r²SCAN run on BiCuOTe [P4/nmm], (101) surface finished: γ_surf = 0.4 J/m²
r²SCAN run on hexagonal ZrTa₂ [P6₃/mmc, no. 194] finished: V/N = 20 A^3/atom
r²SCAN run on MgRuSb [F-43m], (111) surface finished: γ_surf = 1.0 J/m²
r²SCAN run on tetragonal Ti₂Ni₄Pd₅Zn [P4/mmm, no. 123] finished: crystal density = 9.73 g/cm3, E_hull (compound itself excluded from the hull) = 59 meV atom⁻¹, energy of cohesion = 4.60 eV atom⁻¹, total DOS at the Fermi energy = 0.61 per eV per atom
r2SCAN+rVV10 run on Rb2NaGdH6 [Fm-3m] finished: crystal density = 3.23 g/cm3, E_hull (compound itself excluded from the hull) = 113 meV atom⁻¹, energy of cohesion = 2.45 eV atom⁻¹
r²SCAN run on tetragonal Ni₈Pt₈B [I4/mmm, no. 139] finished: formation enthalpy = -0.1 eV atom⁻¹
r²SCAN run on monoclinic AgNi₂AlO₆ [C2/m, no. 12] finished: shear modulus = 37 GPa, tensile modulus = 99 GPa
r2SCAN+U run on Ca6VMo5O24 [P-1] finished: formation enthalpy = -2.6 eV atom⁻¹